scalar-relativistic r²SCAN gives the nickel–iodine neutral-atom pair in isolation (energetically most favorable electronic state identified) a ΔE from the lowest to the next-lowest electronic configuration found at R = 1.8 Å of 0.21 eV, a ΔE from the lowest to the next-lowest electronic configuration found at R = 2 Å of 0.01 eV and a ΔE from the lowest to the next-lowest electronic configuration found at R = 2.2 Å of 0.06 eV. scalar-relativistic r²SCAN gives the manganese–gold neutral-atom pair in isolation (energetically most favorable electronic state identified) a ΔE from the lowest to the next-lowest electronic configuration found at R = 1.2 Å of 0.19 eV, a ΔE from the lowest to the next-lowest electronic configuration found at R = 1.3 Å of 0.31 eV, a ΔE from the lowest to the next-lowest electronic configuration found at R = 1.4 Å of 0.66 eV, a ΔE from the lowest to the next-lowest electronic configuration found at R = 1.5 Å of 0.25 eV and a ΔE from the lowest to the next-lowest electronic configuration found at R = 1.6 Å of 0.42 eV. scalar-relativistic r²SCAN gives the nickel–germanium neutral-atom pair in isolation (energetically most favorable electronic state identified) a ΔE from the lowest to the next-lowest electronic configuration found at R = 0.7 Å of 0.78 eV, a ΔE from the lowest to the next-lowest electronic configuration found at R = 0.8 Å of 0.16 eV, a ΔE from the lowest to the next-lowest electronic configuration found at R = 0.9 Å of 0.20 eV, a ΔE from the lowest to the next-lowest electronic configuration found at R = 1 Å of 0.80 eV, a ΔE from the lowest to the next-lowest electronic configuration found at R = 1.1 Å of 0.01 eV and a ΔE from the lowest to the next-lowest electronic configuration found at R = 1.2 Å of 0.50 eV. scalar-relativistic r²SCAN predicts that the copper–niobium neutral-atom pair in isolation (energetically most favorable electronic state identified) has a ΔE from the lowest to the next-lowest electronic configuration found at R = 2 Å of 0.05 eV and a ΔE from the lowest to the next-lowest electronic configuration found at R = 2.2 Å of 0.03 eV. scalar-relativistic r²SCAN predicts that the beryllium–rubidium neutral-atom pair in isolation (energetically most favorable electronic state identified) has a ΔE from the lowest to the next-lowest electronic configuration found at R = 0.1 Å of 0.77 eV, a ΔE from the lowest to the next-lowest electronic configuration found at R = 0.2 Å of 0.82 eV, a ΔE from the lowest to the next-lowest electronic configuration found at R = 0.25 Å of 0.73 eV, a ΔE from the lowest to the next-lowest electronic configuration found at R = 0.3 Å of 0.96 eV, a ΔE from the lowest to the next-lowest electronic configuration found at R = 0.7 Å of 0.70 eV and a ΔE from the lowest to the next-lowest electronic configuration found at R = 0.8 Å of 0.16 eV. scalar-relativistic r²SCAN gives the fluorine–iodine neutral-atom pair in isolation (energetically most favorable electronic state identified) a ΔE from the lowest to the next-lowest electronic configuration found at R = 0.3 Å of 0.09 eV and a ΔE from the lowest to the next-lowest electronic configuration found at R = 0.7 Å of 0.90 eV. scalar-relativistic r²SCAN predicts that the rubidium–cadmium neutral-atom pair in isolation (energetically most favorable electronic state identified) has a ΔE from the lowest to the next-lowest electronic configuration found at R = 0.9 Å of 0.91 eV, a ΔE from the lowest to the next-lowest electronic configuration found at R = 1.3 Å of 0.97 eV, a ΔE from the lowest to the next-lowest electronic configuration found at R = 1.4 Å of 0.86 eV, a ΔE from the lowest to the next-lowest electronic configuration found at R = 1.5 Å of 0.74 eV, a ΔE from the lowest to the next-lowest electronic configuration found at R = 1.6 Å of 0.63 eV and a ΔE from the lowest to the next-lowest electronic configuration found at R = 1.8 Å of 0.44 eV. scalar-relativistic r²SCAN predicts that an isolated pair of neutral Si and V atoms (lowest electronic state found) has a ΔE from the lowest to the next-lowest electronic configuration found at R = 1.4 Å of 0.39 eV, a ΔE from the lowest to the next-lowest electronic configuration found at R = 1.5 Å of 0.72 eV, a ΔE from the lowest to the next-lowest electronic configuration found at R = 1.6 Å of 0.72 eV, a ΔE from the lowest to the next-lowest electronic configuration found at R = 1.8 Å of 0.79 eV and a ΔE from the lowest to the next-lowest electronic configuration found at R = 2 Å of 0.33 eV. scalar-relativistic r²SCAN gives an isolated pair of neutral N and Zn atoms (lowest electronic state found) a ΔE from the lowest to the next-lowest electronic configuration found at R = 1.8 Å of 0.55 eV. scalar-relativistic r²SCAN predicts that the arsenic–iridium neutral-atom pair in isolation (energetically most favorable electronic state identified) has a ΔE from the lowest to the next-lowest electronic configuration found at R = 0.6 Å of 0.98 eV, a ΔE from the lowest to the next-lowest electronic configuration found at R = 0.7 Å of 0.95 eV, a ΔE from the lowest to the next-lowest electronic configuration found at R = 0.8 Å of 0.91 eV, a ΔE from the lowest to the next-lowest electronic configuration found at R = 0.9 Å of 0.87 eV, a ΔE from the lowest to the next-lowest electronic configuration found at R = 1 Å of 0.82 eV and a ΔE from the lowest to the next-lowest electronic configuration found at R = 1.1 Å of 0.61 eV. scalar-relativistic r²SCAN gives an isolated pair of neutral Ne and S atoms (lowest electronic state found) a ΔE from the lowest to the next-lowest electronic configuration found at R = 0.15 Å of 0.47 eV, a ΔE from the lowest to the next-lowest electronic configuration found at R = 0.2 Å of 0.01 eV, a ΔE from the lowest to the next-lowest electronic configuration found at R = 0.25 Å of 0.21 eV, a ΔE from the lowest to the next-lowest electronic configuration found at R = 0.3 Å of 0.17 eV, a ΔE from the lowest to the next-lowest electronic configuration found at R = 0.35 Å of 0.17 eV and a ΔE from the lowest to the next-lowest electronic configuration found at R = 0.4 Å of 0.67 eV. scalar-relativistic r²SCAN gives the strontium–zirconium neutral-atom pair in isolation (energetically most favorable electronic state identified) a ΔE from the lowest to the next-lowest electronic configuration found at R = 1 Å of 0.55 eV, a ΔE from the lowest to the next-lowest electronic configuration found at R = 1.1 Å of 0.27 eV, a ΔE from the lowest to the next-lowest electronic configuration found at R = 1.3 Å of 0.72 eV, a ΔE from the lowest to the next-lowest electronic configuration found at R = 1.4 Å of 0.87 eV, a ΔE from the lowest to the next-lowest electronic configuration found at R = 1.5 Å of 0.84 eV and a ΔE from the lowest to the next-lowest electronic configuration found at R = 1.6 Å of 0.70 eV. scalar-relativistic r²SCAN gives the potassium–germanium neutral-atom pair in isolation (energetically most favorable electronic state identified) a ΔE from the lowest to the next-lowest electronic configuration found at R = 0.25 Å of 0.95 eV, a ΔE from the lowest to the next-lowest electronic configuration found at R = 0.3 Å of 0.05 eV, a ΔE from the lowest to the next-lowest electronic configuration found at R = 0.4 Å of 0.36 eV, a ΔE from the lowest to the next-lowest electronic configuration found at R = 0.45 Å of 0.49 eV, a ΔE from the lowest to the next-lowest electronic configuration found at R = 0.5 Å of 0.30 eV and a ΔE from the lowest to the next-lowest electronic configuration found at R = 0.8 Å of 0.55 eV. scalar-relativistic r²SCAN predicts that the chlorine–vanadium neutral-atom pair in isolation (energetically most favorable electronic state identified) has a ΔE from the lowest to the next-lowest electronic configuration found at R = 2 Å of 0.04 eV. scalar-relativistic r²SCAN predicts that the niobium–lutetium neutral-atom pair in isolation (energetically most favorable electronic state identified) has a ΔE from the lowest to the next-lowest electronic configuration found at R = 1.4 Å of 0.16 eV, a ΔE from the lowest to the next-lowest electronic configuration found at R = 1.5 Å of 0.50 eV, a ΔE from the lowest to the next-lowest electronic configuration found at R = 1.6 Å of 0.51 eV, a ΔE from the lowest to the next-lowest electronic configuration found at R = 1.8 Å of 0.28 eV, a ΔE from the lowest to the next-lowest electronic configuration found at R = 2 Å of 0.21 eV and a ΔE from the lowest to the next-lowest electronic configuration found at R = 2.2 Å of 0.03 eV. scalar-relativistic r²SCAN predicts that the rubidium–lead neutral-atom pair in isolation (energetically most favorable electronic state identified) has a ΔE from the lowest to the next-lowest electronic configuration found at R = 1.6 Å of 0.92 eV, a ΔE from the lowest to the next-lowest electronic configuration found at R = 1.8 Å of 0.78 eV, a ΔE from the lowest to the next-lowest electronic configuration found at R = 2 Å of 0.58 eV, a ΔE from the lowest to the next-lowest electronic configuration found at R = 2.2 Å of 0.20 eV, a ΔE from the lowest to the next-lowest electronic configuration found at R = 2.4 Å of 0.28 eV and a ΔE from the lowest to the next-lowest electronic configuration found at R = 2.6 Å of 0.71 eV.